Calculations on NiMgSi2 (space group P2_1/m, monoclinic) with r2SCAN meta-GGA yield a highest phonon energy ħω_max of 59 meV. Calculations on Nb10Ge7 (space group P-31m, trigonal) with r2SCAN meta-GGA yield a highest phonon energy ħω_max of 39 meV. With PBEsol + SOC, we obtain for Hf4CN3 (space group Pm-3m, cubic) a highest phonon energy ħω_max of 79 meV. Calculations on SrAg2Si2 (space group I4/mmm) with r2SCAN meta-GGA yield a highest phonon energy ħω_max of 51 meV. Calculations on free holes in gallium(II) sulfide (GaS) (space group R-3m, rhombohedral) with PBEsol on HSE06 bands yield a highest phonon energy ħω_max of 46 meV. Calculations on Li8Pb3 (space group R-3m) with r2SCAN meta-GGA yield a highest phonon energy ħω_max of 44 meV. With r2SCAN meta-GGA, we obtain for Nb10Si6C (space group P-31m) a highest phonon energy ħω_max of 71 meV.